We ran HSE06 on Tl$_{2}$Bi$_{3}$O$_{4}$Br$_{3}$ in P4/mmm and found that its theoretical smallest direct band-gap energy E$_{g}$,dir is 2.71 eV.